Computed values

According to DFT (r2SCAN), PuLi2N2 (P-3m1) has a Pu magnetic moment of 3.72 Bohr magnetons and a N magnetic moment of -0.15 Bohr magnetons.